Simulation summary

[r2SCAN] ScCu4In (space group F-43m, No. 216): rigidity modulus = 67 GPa, elastic modulus (E) = 172 GPa
[r²SCAN+U] K4Ni3O6 (space group P1, No. 1): rigidity modulus = 18 GPa, elastic modulus (E) = 48 GPa
[r2SCAN] Mg6SiO8 (space group Fm-3m, No. 225): rigidity modulus = 121 GPa, elastic modulus (E) = 289 GPa
[r2SCAN] Mn5Al (space group P4/mmm, No. 123): rigidity modulus = 58 GPa, elastic modulus (E) = 135 GPa
[r²SCAN+rVV10] CaZn2O3 (space group Imm2): rigidity modulus = 20 GPa, elastic modulus (E) = 56 GPa
[r2SCAN] BaSi6ON8 (space group Imm2): rigidity modulus = 110 GPa, elastic modulus (E) = 274 GPa
[r²SCAN+rVV10] CuIn3Sb2Te2 (space group P-4m2, No. 115): rigidity modulus = 22 GPa, elastic modulus (E) = 56 GPa
[r2SCAN] NaInS2 (space group R-3m, No. 166): rigidity modulus = 33 GPa, elastic modulus (E) = 82 GPa
[r2SCAN] Nb5Se4 (space group I4/m, No. 87): rigidity modulus = 55 GPa, elastic modulus (E) = 143 GPa
[r2SCAN] Ti4Ir3 (space group I4/mmm): rigidity modulus = 85 GPa, elastic modulus (E) = 225 GPa
[r2SCAN] NaSr2 (space group P4/nmm, No. 129): rigidity modulus = 7 GPa, elastic modulus (E) = 17 GPa
[r2SCAN] K2ZrGe2O7 (space group C2/c, No. 15): rigidity modulus = 42 GPa, elastic modulus (E) = 104 GPa
[r²SCAN+rVV10] Zn2SiO5 (space group Imm2, No. 44): rigidity modulus = 31 GPa, elastic modulus (E) = 84 GPa
[r2SCAN] Co5Si3 (space group P6_3/mcm, No. 193): rigidity modulus = 88 GPa, elastic modulus (E) = 231 GPa
[r2SCAN] ZrRhAs (space group F-43m): rigidity modulus = 64 GPa, elastic modulus (E) = 169 GPa
[r2SCAN] Ca3Ag4Al7 (space group Immm, No. 71): rigidity modulus = 33 GPa, elastic modulus (E) = 86 GPa